Computed values

LuAuF₆ (space group No. 148) was studied in HSE06 (remark: doubtful: the result may have an error that comes from the set-up or the analysis), where its lowest zone-center optical phonon frequency (negative if imaginary) equals -2693 cm⁻¹.
Within SevenNet-l3i5 (machine-learned potential), BeZnS₂ (space group No. 122) is found to have an elastic stiffness constant C44 of 52.60 GPa, a Hill-averaged Poisson ratio of 0.285, a v_L (polycrystal) of 6.190 km/s, a transverse elastic wave velocity in the polycrystal of 3.393 km/s and a Debye temperature derived from elastic moduli of 437.3 K.
Within PBEsol, RbHO (space group Cmc21) is found to have a static k value of 9.4.
HfFeIrIn (space group F-43m) was studied in PBEsol, where its electronic density of states near the Fermi level (within about 0.2 eV) equals 0.256 states/eV per atom and its mean Fermi speed equals 2.460 10⁵ m/s.
Within LDA, NaIrTe₂ (space group No. 194) ((0001)-plane biaxial strain: -0.75%) is found to have a strain energy E_s of 1.092 meV/atom and a mean biaxial stress (tension positive) of -0.935 GPa.
A15 Ta3Au (space group Pm-3n) (-0.5% uniaxial strain along [001]) was studied in MACE-MPA-0 (machine-learned potential), where its strain energy E_s equals 0.317 meV/atom and its axial stress under uniaxial loading (tensile positive) equals -1.155 GPa.
Within GFN1-xTB (tight binding), WTiMoS₆ (space group No. 156) (remark: doubtful: it relaxed to a cell whose proportions differ from the given one's by over 8%; without LO-TO splitting) is found to have a maximum zone-center phonon frequency (no LO-TO splitting) of 437 cm⁻¹.
CaAg₂GeS₄ (space group No. 23) (under uniaxial strain of +0.75% in the [100] direction) was studied in DD-RSH-CAM, where its theoretical energy gap equals 1.74 eV.
Within PBEsol, CuAlSiSe4 (space group I-4) (remark: without LO-TO splitting) is found to have a maximum zone-center phonon frequency (no LO-TO splitting) of 413 cm⁻¹.
magnesium orthotitanate (space group No. 164) (under +4.5% shear between [1-100] and [0001]) was studied in r2SCAN, where its strain energy E_s equals 3.147 meV/atom and its shearing stress (τ) equals 2.023 GPa.
Within MACE-MPA-0 (machine-learned potential), BaBiAsO₆ (space group No. 149) is found to have an atomic volume of 16.2 Å^3/atom.
CsRb₂As (space group No. 225) was studied in PBEsol+D3, where its atomic volume equals 36.5 Å^3/atom.
Within r2SCAN, LaScInN3 (space group Imm2) (remark: without LO-TO splitting) is found to have a maximum zone-center phonon frequency (no LO-TO splitting) of 505 cm⁻¹.
Within PBEsol, MoRh₆Si (space group No. 123) is found to have a theoretical energy gap of 0.00 eV.
MgCd₂BeTe₄ (space group No. 6) was studied in r2SCAN+D4, where its hole eff. mass (directional harmonic avg.) equals 0.366 mₑ.
Within HISS, Zn3CdIn2P2N8 (space group P1) is found to have a theoretical direct band gap of 3.318 eV.